DFT results

Q: What does r²SCAN give for Ca4LaIr2ICl in I4/mcm (face: (0 0 1))?
A: The average surface energy of the equilibrium crystal shape is 0.42 J/m2, the fraction of the Wulff shape covered by the predominant {hkl} family is 42 %, the flatness of the equilibrium crystal habit is 1.85, the equilibrium crystal shape (ECS) elongation is 1, the sphericity of the Wulff shape is 0.86 and the E_form (5 nm NP) is -0.916 eV atom⁻¹.

Task: estimate the r²SCAN result for Mo2Ni21B7 in Fm-3m.
Answer: average volume per atom 9.5 A^3/atom

Q: What does HSE06 give for Rb6PtTe2 in Immm?
A: The calculated E_g^dir is 2.80 eV.

Task: estimate the r²SCAN result for the (0001) surface plane of ScNiB3 in R-3m (remark: on (0001), next to Ni).
Answer: r2SCAN activation energy for H2O dissociation from the gas phase 0.94 eV, dissociation barrier of adsorbed H2O (r2SCAN) 1.34 eV, transition-state energy E_TS for dissociative adsorption of H2O (r²SCAN) 0.94 eV and r²SCAN co-adsorption energy of adjacent H2O fragments 0.27 eV

Task: estimate the HSE06 result for Ag2MgGeS4 in I-4.
Answer: calculated energy band gap 2.45 eV

Q: What does the study of a defect (r2SCAN, against HSE06's band edges) give for the point defect Li_Zn in Zn2PCl in I-42d?
A: The dopant E_form (mid-gap Fermi level) is 1.49 eV.

Q: What does r²SCAN give for olivine-type CaYGaO4 in Pnma?
A: The shear modulus G is 60 GPa and the modulus of elasticity is 156 GPa.

Task: estimate the r²SCAN result for RuZn3 in I4/mmm.
Answer: E_form -0.17 eV atom⁻¹

Task: estimate the HSE06 result for NaAu3TiTe4 in P-43m.
Answer: calculated energy band gap 1.48 eV

Q: What does r²SCAN give for VCr2C in Cmcm?
A: The E_form is -0.10 eV atom⁻¹.

Q: What does r²SCAN give for La6Ce3N10 in C2/m?
A: The shear modulus G is 50 GPa and the modulus of elasticity is 132 GPa.

Q: What does r²SCAN give for Pt8Pb in P-3m1 (NSP calculation)?
A: The average volume per atom is 16.1 A^3/atom.

Q: What does the study of a defect (r2SCAN, against HSE06's band edges) give for the point defect V_O in Ac2TiO5 in P21/c?
A: The oxygen vacancy formation energy (oxygen-poor limit, E_F at midgap) is -1.40 eV.

Task: estimate the r2SCAN+U result for KLiFe2Si4O12 in C2/m.
Answer: average volume per atom 11.7 A^3/atom

Q: What does DD-RSH-CAM with spin-orbit coupling give for orthorhombic SnF2?
A: The calculated energy band gap is 5.50 eV.

Task: estimate the r2SCAN+rVV10 result for Cd30InRuTe24Se8 in Cmm2.
Answer: density 5.76 g/cm^3, formation energy with respect to competing phases 52 meV per atom, cohesive energy E_c 2.55 eV atom⁻¹ and density of states at the Fermi level 0.01 per eV per atom